Computed values

an O vacancy in amorphous In-Ga-Zn oxide (In:Ga:Zn = 3:1:2) (168-atom sample no. 3, Fermi level at the conduction band minimum, against ½O2) was studied in DD-PBE0 (remark: a learned potential made the glass; not checked against measurements; corrected for the glass's own relaxation), where its sum of the lowest formation energy and the long-range migration barrier, charge +2 equals 3.98 eV. gaseous Ti(SiH3)4 (name: tetrakis(silyl)titanium) was studied in binary-encounter-Bethe (BEB) theory on Hartree-Fock orbitals with an ωB97M-V threshold (remark: not checked against measurements; Hartree-Fock's electronic state may differ from DFT's), where its 70 eV total electron ionisation (EI) cross-section equals 22.2 Å², its 100 eV total electron ionisation (EI) cross-section equals 20.6 Å², its 200 eV total electron ionisation (EI) cross-section equals 15.3 Å², its 500 eV total electron ionisation (EI) cross-section equals 8.55 Å² and its 1000 eV total electron ionisation (EI) cross-section equals 5.07 Å². F on O's site in amorphous InGaZnO4 (at an O site originally bonded to Ga at 1.92 Å, Zn at 2.00 Å, Ga at 2.11 Å, In at 2.25 Å) was studied in HSE06 (relaxed in HSE06) (remark: a learned potential made the glass; not checked against measurements; one site in one model), where its (+1/-1) thermodynamic transition level below the conduction band edge equals -0.70 eV. Within HSE, tetragonal (P42/nmc) ZrO2 with Gd on 12.5% of the cation sites and Nb on 12.5% of the cation sites (stress-free, one quasi-random Zr24Gd4Nb4O64 cell) (remark: the same calculation in r2SCAN+rVV10 missed its lab check) is found to have a mean static k value at fixed strain of 36.6, a lowest principal static dielectric constant at constant strain of 23.2, an intermediate principal static dielectric constant at constant strain of 42.8 and a largest principal static dielectric constant at fixed strain of 43.7. Sn at the Σ13 (510)[001] symmetric tilt grain boundary in bcc Mo (substituting for Mo, 3.95 solute atoms per nm²) was studied in r²SCAN, where its shortest Sn-Mo contact equals 3.08 Å, its d_min(Sn-Sn) equals 3.15 Å, its net atomic charge of the Sn solute from Bader analysis equals -0.15 e and its expansion normal to the boundary relative to the clean boundary equals 0.23 Å. Within r2SCAN+rVV10, bis(ethylcyclopentadienyl)ruthenium adsorbed on a full inhibitor layer of benzotriazole (bound by benzotriazole + NH2* → C6H4N3* + NH3; 3.4 per nm²) on a-Si3N4 with an areal density of 4.3 per nm² for NH2 and 4.3 per nm² for NH (cell footprint 1.16 nm²) (remark: not checked against measurements; one patch of a glass that a learned potential made; the slab has a lower form) is found to have a molecular adsorption energy, E(surface + molecule) − E(surface) − E(molecule) of -0.71 eV. One triplet O2 molecule in a-SiBCN (8 at.% H, Si28B24N54C8H10 supercell) (at the bottleneck of one simulation cell, centered 0.59 Å from the nearest atom of the unperturbed glass, shortest guest–host contact O···Si 1.92 Å) was studied in r2SCAN+rVV10 (remark: not checked against measurements; the glass is a bond-switching model; bonds of the glass change; the search can miss sites where the gas takes an electron or reacts; for the intact gas, which may also react with the glass; the gas reacts beyond the saddle; counted from a lower form of the glass; the gas is partly an ion, which semilocal DFT favours; some of the gas's spin passes to the glass; another electronic state may be lower), where its activation energy of permeability (peak of the lowest-barrier path across the glass, gas-phase reference) equals 2.09 eV, its diffusion activation energy ED (maximum along the most favourable pathway through the glass, measured from the most stable site) equals 2.41 eV and its zero-point contribution to the permeation barrier equals 0.05 eV. a free-standing (111) slab of polar orthorhombic (Pca21) ZrO2 with 2 cation layers (without surface passivation, polar axis along [001]) was studied in HSE06 on r2SCAN+rVV10 geometries (remark: not checked against measurements; the k-mesh can miss a band edge), where its depth of the bulk conduction band minimum below the vacuum level of the positive polar face equals 2.29 eV and its E_vac − E_CBM(bulk) at the negative polar face equals 2.68 eV. Within LDA, zinc- and silicon-codoped wurtzite AlN, with 16.7% and 16.7% of cation sites occupied, respectively (single-domain (0001) epitaxial film, 0% biaxial strain, alloy modeled by one Al32Zn8Si8N48 SQS) (remark: not checked against measurements) is found to have an elastic stiffness coefficient c11 (Voigt notation) of 379 GPa, an elastic stiffness coefficient c12 (Voigt notation) of 141 GPa, an elastic stiffness coefficient c13 (Voigt notation) of 112 GPa, an elastic stiffness coefficient c33 (Voigt notation) of 383 GPa and an elastic stiffness coefficient c44 (Voigt notation) of 105 GPa. The etch step SF4(g) → F (on 1 Ti) + SF3 (on 1 O and 1 Ti) (SF4 breaking its S-F bond) on bare (001) face of tetragonal-phase SrTiO3, terminated by a TiO2 plane (simulation cell with a 1.21 nm² cross-section parallel to the surface) was studied in HSE06-D3(BJ)//r2SCAN+rVV10 (remark: not checked against measurements), where its ΔE_rxn (separated reactants → product) equals -1.94 eV. C_Se defect in a free-standing 2H-MoSe2 monolayer was studied in HSE (remark: not checked against measurements), where its formation energy when neutral (from graphite and solid Se) equals 3.45 eV. Within r2SCAN+rVV10, polar orthorhombic (Pca21) HfO2 with Ba on 3.12% of the cation sites and compensating vacancies on 1.56% of the O sites ((001) film at +2% biaxial strain, one quasi-random Hf31BaO63 cell, uniform polarization reversal with oxygen crossing the cation planes, through Pbcm) is found to have an average volume per cation in the transition-state structure of 33.35 Å^3 and a calculated bandgap (at the transition state) of 3.67 eV. the gas-phase reaction Hf(OEt)4 + NH3 → Hf(NH2)(OEt)3 + EtOH was studied in transition-state theory on r2SCAN-D4//PBE0-D3(BJ) (remark: not checked against measurements; the saddle lies below the separated products; the barrier from the reactants' complex may be much higher), where its log10 of the pseudo-first-order rate constant in s⁻¹ at 100 Pa of co-reactant and 200 °C equals -3.2, its log10 of the pseudo-first-order rate constant in s⁻¹ at 100 Pa of co-reactant and 300 °C equals -2.4 and its log10 of the pseudo-first-order rate constant in s⁻¹ at 100 Pa of co-reactant and 400 °C equals -1.9. Within r2SCAN+rVV10, the reaction Ru(dmbd)(CO)3 → Ru(dmbd)(CO)2* + CO* (Ru(dmbd)(CO)3 = tricarbonyl(2,3-dimethylbutadiene)ruthenium) at a full inhibitor layer of pyridine (bound by pyridine → C5H4N* + ½ H2; 4.5 per nm²), less one molecule per cell, on clean TiN(100) (cell footprint 1.78 nm²) is found to have a reacting Ru–C bond distance at the saddle point of 3.23 Å and a reacting C–Ti bond distance at the saddle point of 4.68 Å. a single Hf adatom supported on a MoS2 monolayer sheet was studied in rev-vdW-DF2 (remark: the same calculation in r2SCAN+rVV10 missed its lab check on barriers; the adatom is metastable, as it's lower once it enters or rearranges the surface; it may sink or react before it hops; assumes that the spin changes freely along the path), where its Ea for hopping along the fast-diffusion direction equals 0.707 eV. Within PBEsol on r2SCAN geometries, a nickel atom occupying a silicon lattice site (NiSi) in tetragonal moly disilicide (No. 139) (remark: not checked against measurements; may not be converged with the cell's size) is found to have a dissolution energy of Ni with elemental bulk Ni and Si as reference states of 1.65 eV. Within HSE06 on r2SCAN+rVV10 geometries, polar orthorhombic (Pca21) HfO2 with Nd on 12.5% of the cation sites and compensating vacancies on 3.12% of the O sites (zero external stress, random alloy modelled by one Hf28Nd4O62 SQS) (remark: not checked against measurements; the polar phase is strongly distorted; 4f levels left out) is found to have a calculated bandgap (counting any defect levels) of 5.60 eV. Within LC-ωPBE-D3(BJ)/SMD//B3LYP-D4, the aqueous oxidation of the Ge-Ge bond of Ge(SiH3)2(OH)-GeH3 (a cluster model of SiGe) by peracetic acid (3 additional explicit water molecules, 1 M etchant, single-step oxidation) (remark: this method missed its lab check) is found to have a ΔG(separated reactants → reactant complex) at 25 °C of 16.7 kJ mol⁻¹, a Gibbs energy of the transition state relative to the separated reactants (3 Ge-O bonds form, Ge-Ge breaks and O-O breaks, 25 °C) of 158.4 kJ/mol and a G(product complex) − G(separated reactants) at 25 °C of -352.4 kJ mol⁻¹. Within optB88-vdW//rev-vdW-DF2, SiClI2 adsorbate on CoSi2(111), Si-terminated (remark: the same calculation in rev-vdW-DF2 missed its lab check) is found to have a formation energy relative to HCl(g), SiH4(g), HI(g) and H2(g) of -3.50 eV. Within r2SCAN with semicore states, an O atom (bonded to 4 In at 2.13 to 2.29 Å) in amorphous In-Zn mixed oxide with a molar In-to-Zn ratio of 5:1 (melt-quench model no. 2, without defects) (remark: such values missed their lab check; a learned potential made the glass; the sign means little, as η is near 1) is found to have a ¹⁷O NMR quadrupolar coupling parameter C_Q of 1.44 MHz. Within transition-state theory on rev-vdW-DF2 on r2SCAN+rVV10 geometries, one Ne atom in non-crystalline HfO2 (remark: not checked against measurements; a learned potential made the glass; uncertain by an order of magnitude or more; a real film may be far more permeable; in some cells the gas only turns or shifts at the saddle, or a lower path may be missing) is found to have a 5-cell median of log₁₀ permeability at 25 °C in the dilute limit, with permeability in mol·m/(m²·s·Pa) of -66.8, a 5-cell median of log₁₀ permeability at 200 °C in the dilute limit, with permeability in mol·m/(m²·s·Pa) of -47.4 and a 5-cell median of log₁₀ permeability at 400 °C in the dilute limit, with permeability in mol·m/(m²·s·Pa) of -37.5. Within PBE0-D3(BJ), gaseous Cu(tfac)2 (tfac: trifluoroacetylacetonato) is found to have a dipole moment μ of 0.10 D, a HOMO eigenvalue of -7.28 eV, a calculated HOMO–LUMO gap of 4.81 eV, an E_ZPE of 475.0 kJ mol⁻¹, a standard molar entropy at 298 K of 644 J/(mol K) and an ω of the strongest IR band (harmonic) of 1676 1/cm. An In atom (bonded to 4 O; 2.52 Å from the defect) at interstitial H (charge -1; as H on metal; nearest metals Ga at 1.6 Å, In at 2.5 Å, Zn at 3.3 Å, Zn at 3.3 Å and In at 3.3 Å) in amorphous In-Ga-Zn oxide (In:Ga:Zn = 2:2:1) was studied in HSE06 on r2SCAN geometries (remark: such values missed their lab check, which had only other elements; a learned potential made the glass; usually not the lowest form at this charge; the sign means little, as η is near 1), where its C_Q(¹¹⁵In) equals -249 MHz. Within ωB97X-D3(BJ), gaseous BrF4⁻ (singlet, anion of: bromine tetrafluoride) is found to have a center-to-ligand Br-F separation of 1.894 Å, a smallest ∠(F–Br–F) of 90 ° and a maximum F–Br–F valence angle of 180 °. Ni (Fm-3m) (in tension along [110], other stresses relaxed) was studied in GGA-PBEsol (remark: this method missed its lab check), where its ideal strength in tension (first peak of the true stress vs. strain curve) equals 11.5 GPa and its ideal strength to Young's modulus ratio equals 0.039. dissociative electron ionisation of an isolated FeO(OH) molecule into Fe(OH)⁺, atomic oxygen and 2 outgoing electrons was studied in B2GP-PLYP-D3(BJ)//ωB97X-D3(BJ) (remark: not checked against measurements; a ground state's spin is unsure), where its thermodynamic energy threshold E_thr at 0 K equals 12.05 eV. the gas-phase oxygen transfer CoCp(CO) + N2O → CoOCp(CO) + N2 was studied in CCSD(T)//ωB97X-D3(BJ) (remark: the same calculation in ωB97M-V missed its lab check on transition metals' reaction enthalpies; a large T1 diagnostic; a species has a lower, rearranged form), where its enthalpy change of the reaction at 298 K equals -180.0 kJ mol⁻¹. The removal of one surface atom as NiCl2(g) on initially bare NiSi(010), in the setting Pnma, whose b is the shortest axis, after adsorbing 7.1 Cl per nm² (1.13 nm² cell) was studied in r2SCAN+rVV10 (remark: not checked against measurements; a rebuilt layer, which a real surface needn't reach; an upper bound; the starting surface has a lower form), where its energy cost of removal at the easiest site found, with any ligands abstracted from the surface equals 4.42 eV. Within LAK, N on O's site in a stack of monoclinic HfO2(001) between Ti3AlC(001) electrodes (site in the monoclinic-phase HfO2 film with 3 Hf bonds, 8.7 Å from the electrode's outermost plane at interface 1, 7.5×10¹³ cm⁻²) (remark: one site in one model; far spins add noise; not checked against measurements) is found to have a formation energy with EF at the electrode Fermi level, relative to N2 and O2 molecules of 3.02 eV. Within HSE06-D3(BJ)//r2SCAN+rVV10, a neutral Al atom on Si's site in H-covered 4H-SiC(000-1) (0.98 nm² cell) (remark: r2SCAN+rVV10 missed its lab check) is found to have an energy change on moving the atom from the sixth layer to the second layer of 0.18 eV and an E(layer 4) − E(layer 6) of -0.03 eV. the Sn + Cs system (two neutral atoms in free space) (head-on approach along the lowest potential curve found, at the stated c.m. energy) was studied in scalar-relativistic Hartree-Fock (remark: not checked against measurements), where its distance of closest approach at 1000 eV equals 0.748 Å and its distance of closest approach at 3000 eV equals 0.535 Å. Within r2SCAN+rVV10, a pseudomorphically strained Pd thin film on an adsorbate-free Ta-terminated θ-TaN(0001) substrate is found to have an ε = (a∥ − a0)/a0, with a0 from the film's own fcc (111) of 6.5 %.